Calculated properties

| Crystal | Space group | Functional | Remark | Energy relative to the composition-weighted average of WMo3 and CoMo3 in their Immm forms [meV/atom] |
|---|---|---|---|---|
| CoWMo6 | C2/m | rev-vdW-DF2 | not the ground state; doubtful: it includes the strain energy of another functional's geometry | 12.81 |